Computed values

compound, space group, theory, result
rhombohedral Ag4InSc2, R-3m, r²SCAN, unscreened Drude plasma energy 4.48 eV; smallest principal Drude plasma energy ħω_p 4.22 eV; energy of the lowest-lying plasmon 10.45 eV; localised surface plasmon Q factor (−ε_1/ε_2) for 633 nm light 0.04; solar absorptance of an opaque sample 43 %; VLT (10 nm film) 30 %
La2Rh4GaSb3, P-4m2, r²SCAN, partial DOS of La 5d states at E_F per eV and La atom 0.70; partial DOS of La 4f states at E_F per eV and La atom 0.077; partial DOS of Rh 4d states at E_F per eV and Rh atom 0.57; partial DOS of Ga 4s states at E_F per eV and Ga atom 0.045; partial DOS of Ga 4p states at E_F per eV and Ga atom 0.55; partial DOS of Sb 5s states at E_F per eV and Sb atom 0.017
monoclinic Ag2Ba3Ge2, C2/m, r²SCAN, smallest germanium–germanium separation d_min 2.57 Å; NN Ag–Ge separation 2.74 Å; NN Ba–Ag separation 3.37 Å
monoclinic MgSb2Se4, C2/m, r2SCAN+rVV10, single-crystal elastic constant C44 1.8 GPa; single-crystal elastic constant C55 6.6 GPa; single-crystal elastic constant C66 28.7 GPa; single-crystal elastic constant C15 2.0 GPa; single-crystal elastic constant C25 2.2 GPa; single-crystal elastic constant C35 10.0 GPa